kesterite Cu2ZnGeS4 in I-4, +3% biaxial strain in the (110) plane / r²SCAN / lowest zone-centre optic mode frequency (negative when imaginary) 75.07 cm^-1
SrCuBi in I41md / GGA-PBEsol / lowest zone-centre optic mode frequency (negative when imaginary) 45.08 cm^-1
In2Sb2S3Se3 in R3m, biaxially strained by +1% in the (0001) plane / rVV10 / lowest zone-centre optic mode frequency (negative when imaginary) 19.63 cm^-1
SrAsH in P21/m, biaxially strained by -0.8% in the (010) plane / GGA-PBEsol / lowest zone-centre optic mode frequency (negative when imaginary) 60.57 cm^-1
MgLaCu2 in Fm-3m, biaxially strained by +3.6% in the (111) plane / HSE12s / lowest zone-centre optic mode frequency (negative when imaginary) 54.46 cm^-1
ordered Hg0.25Mg0.75S in R3m / r²SCAN / lowest zone-centre optic mode frequency (negative when imaginary) 30.31 cm^-1 / average high-frequency dielectric constant 4.660 / isotropically averaged refractive index n(λ → ∞) 2.159
In3Ga3As2Sb4 in Pmm2 / PET-OMAD-S (machine-learned potential) / lowest zone-centre optic mode frequency (negative when imaginary) 34.47 cm^-1 / average lattice thermal conductivity at 300 K 6.375 W/m·K / κ_l,avg (300 K, no isotope scattering) 6.410 W/m·K
BaMgAl3 in I-4m2, +1% uniaxial strain along [100] / r²SCAN / lowest zone-centre optic mode frequency (negative when imaginary) 109.4 cm^-1
SrZrP2O8 in C2/m / r²SCAN / lowest zone-centre optic mode frequency (negative when imaginary) -38.12 cm^-1 / average high-frequency dielectric constant 2.900 / isotropically averaged refractive index n(λ → ∞) 1.703
4H-Ag in P63/mmc, +2.4% uniaxial strain along [11-20] / EAM (force field) / lowest zone-centre optic mode frequency (negative when imaginary) 53.10 cm^-1
Pd2PtSn in P4/mmm, biaxially strained by -1.5% in the (001) plane / GGA-PBEsol / lowest zone-centre optic mode frequency (negative when imaginary) 96.63 cm^-1
TiPdSi2 in Pmn21 / GGA-PBEsol / lowest zone-centre optic mode frequency (negative when imaginary) 93.76 cm^-1 / electron-phonon coupling strength λ 0.456 / electron MFP at 300 K 2.998 nm
PtS in P42/m, +0.75% biaxial strain in the (001) plane / SevenNet-l3i5 (machine-learned potential) / lowest zone-centre optic mode frequency (negative when imaginary) 71.58 cm^-1
HfZr2 in P6/mmm, under biaxial strain of -1.5% in the (0001) plane, other dimensions fixed / r²SCAN / lowest zone-centre optic mode frequency (negative when imaginary) 102.0 cm^-1
ZrPtSe2Te2 in P3m1 / rVV10 / lowest zone-centre optic mode frequency (negative when imaginary) 27.26 cm^-1
AlNbO4 in F-43m / r²SCAN / lowest zone-centre optic mode frequency (negative when imaginary) 43.05 cm^-1 / average high-frequency dielectric constant 2.224 / isotropically averaged refractive index n(λ → ∞) 1.491 / signed birefringence (n_ε − n_ω) 0.000
Rh5Ge3 in Cmmm / GGA-PBEsol / lowest zone-centre optic mode frequency (negative when imaginary) -72.02 cm^-1
Nb2W3Mo4 in P-3m1, biaxially strained by +0.5% in the (0001) plane / r²SCAN / lowest zone-centre optic mode frequency (negative when imaginary) 119.1 cm^-1
Ag2Pd2SnSb in P4mm / MACE-MPA-0 (machine-learned potential) / lowest zone-centre optic mode frequency (negative when imaginary) 46.58 cm^-1
YCuTe2 in P3m1 / LDA / lowest zone-centre optic mode frequency (negative when imaginary) 72.62 cm^-1
Ni2AuZn3 in P4/mmm / r²SCAN / lowest zone-centre optic mode frequency (negative when imaginary) 50.29 cm^-1
Ca2TeCl2 in P-3m1, using the Sr2TeCl2 cell parameters / GGA-PBEsol / lowest zone-centre optic mode frequency (negative when imaginary) 80.44 cm^-1 / average high-frequency dielectric constant 4.333 / isotropically averaged refractive index n(λ → ∞) 2.082 / signed birefringence (n_ε − n_ω) -0.134
LiIrTe2 in P-3m1, [11-20], [1-100] shear strain component = +2.25% / LDA / lowest zone-centre optic mode frequency (negative when imaginary) 147.8 cm^-1
Sr2Au4ZnGaIn2 in C222 / GGA-PBEsol / lowest zone-centre optic mode frequency (negative when imaginary) 33.19 cm^-1
SnS2 in Fd-3m, [001] axis strained by -3.6%, remaining dimensions unchanged / CHGNet 0.3.0 (machine-learned potential) / lowest zone-centre optic mode frequency (negative when imaginary) 48.93 cm^-1
Y3Sc2AlN6 in Cmmm / GGA-PBEsol / lowest zone-centre optic mode frequency (negative when imaginary) -286.3 cm^-1
Ba2CaPbSe4 in P2/m / optPBE-vdW / lowest zone-centre optic mode frequency (negative when imaginary) 44.82 cm^-1
CdPbP2 in I-42d / GGA-PBEsol / lowest zone-centre optic mode frequency (negative when imaginary) 47.56 cm^-1 / average lattice thermal conductivity at 300 K 14.99 W/m·K / in-plane (⊥ c) lattice thermal conductivity at 300 K 14.60 W/m·K / κ_ph ∥ c at 300 K 15.77 W/m·K / κ_l,avg (300 K, no isotope scattering) 15.35 W/m·K
FeCo2NiN in P4/mmm, on the lattice of FeCo2PdN / HSE06 / lowest zone-centre optic mode frequency (negative when imaginary) 107.3 cm^-1
ScSnTe in P4/nmm, under an applied pressure of 4 GPa / r²SCAN / lowest zone-centre optic mode frequency (negative when imaginary) 48.84 cm^-1
In7Sn2 in P-31m, under biaxial strain of +1.6% in the (11-20) plane, other dimensions fixed / GGA-PBEsol / lowest zone-centre optic mode frequency (negative when imaginary) 29.59 cm^-1
Ti2V3Fe in R-3m / GGA-PBEsol / lowest zone-centre optic mode frequency (negative when imaginary) 164.0 cm^-1